First-principles data

Within r²SCAN, Na2LiMnH6 [Fm-3m] is found to have an abs(C_Q) for Li of 0.0050 MHz, a frequency of the uppermost Li NQR line of 0.0025 MHz, an electric field gradient (EFG) V_zz at manganese nuclei of 13.7 ×10²¹ V/m², a quadrupole asymmetry parameter for manganese of 0.00, an abs(C_Q) for Mn of 109 MHz and a frequency of the uppermost Mn NQR line of 32.8 MHz.
Within r²SCAN, YbSb2S4 [Pnma] is found to have an electronic density of states at the Fermi level N(E_F) of 0.72 per eV per atom.
LaPdGa3 [I4mm] was studied in r²SCAN, where its unscreened free-electron (Drude) plasma energy equals 4.79 eV, its lowest principal unscreened plasma frequency equals 4.25 eV, its lowest bulk plasmon energy equals 13.23 eV, its Q_LSP (−ε′/ε″) at 633 nm equals 0.38, its solar energy absorption of an opaque layer equals 38 % and its luminous transmittance of a 10 nm thick film equals 27 %.
Within r²SCAN+rVV10, La4AsP2S [Imma] is found to have an average Bader volume of La of 22.6 Å^3, an average Bader volume of As of 34.5 Å^3, an average Bader volume of P of 32.5 Å^3 and an average Bader volume of S of 30.3 Å^3.